Calculated properties

* reaction Mo((CH3)3CN)2(N(CH3)2)2(g) + 2/3 Si3H8(g) → MoSi2(s) + (CH3)3CNH2(g) + CH3C(CH2)CH3(g) + 2 CH3NCH2(g) + 19/6 H2(g) + 1/2 N2(g): ωB97M(2) with measured sublimation enthalpies and rev-vdW-DF2's formation energy of the solid (remark: the same calculation in ωB97M-V missed its lab check) ΔH_r at 298 K -0.59 eV
* charge-compensated Co-doped tetragonal HfO2 (P42/nmc) with Co on 9.38% of cation sites and vacancies on 4.69% of O sites, fully relaxed, single Hf29Co3O61 SQS: r2SCAN+rVV10 (remark: the tetragonal cell is distorted, and is tetragonal only on average) theoretical density 10.051 g cm⁻³, effective frequency of the polar lattice vibrations 277 cm-1
* rutile SnO2, Cu incorporated on the Sn sublattice, each chemical potential set to the energy per atom of the pure element: r2SCAN with HSE06 band edges (remark: not checked against measurements) formation energy with the Fermi level at midgap 5.82 eV, energetically most favorable charge state, Fermi level halfway between VBM and CBM -1 e
* elementary step CH3CCH* → CH3C* + CH* on NiAl(110) with mixed Al/Ni termination: rev-vdW-DF2 (remark: this method missed its lab check) E_a from the adsorbed reactant 1.58 eV, TS energy vs. gas-phase reactant -0.43 eV